DFT results

Q: What does rev-vdW-DF2 give for gaseous Hf(C13H14)(OMe)(Me) (C13H14 has SMILES CC(C)(c1ccc[cH-]1)c1ccc[cH-]1) (from the crystal with space group P21/c, 4 formula units per primitive cell, hypothetical packing copied from the Zr analogue)?
A: The total dipole moment is 1.70 D, the mean Hf–O bond distance is 1.919 angstrom and the mean Hf–C bond distance is 2.496 angstrom.

Task: estimate the ωB97M-V without VV10//ωB97X-D3(BJ) result for gaseous GeBr (name: bromogermylidyne radical).
Answer: total dipole moment 1.74 D

Q: What does scalar-relativistic r2SCAN give for the cesium–osmium neutral-atom pair in isolation (μ < 0 if Os is δ−, lowest-energy electronic solution found)?
A: The permanent dipole moment (PDM) at R = 2.6 Å is -6.96 D.

Q: What does PBE0-D3(BJ) give for gaseous CrI?
A: The permanent dipole moment is 5.55 D, the HOMO energy level is -6.16 eV, the computed ε_LUMO − ε_HOMO is 3.31 eV, the E_ZPE is 1.5 kJ mol⁻¹, the standard molar entropy at 298 K is 270 J/(mol K) and the harmonic frequency of the strongest IR band is 249 cm^-1.